First-principles data

Within DFT-r2SCAN, CuGaC$_{4}$P$_{3}$N in R3m, No. 160 is found to have an average electronic part of the relative permittivity of 3.284, an isotropically averaged refractive index n(λ → ∞) of 1.812 and a birefringence n$_{∥}$ − n$_{⊥}$ relative to the optic axis of -0.237.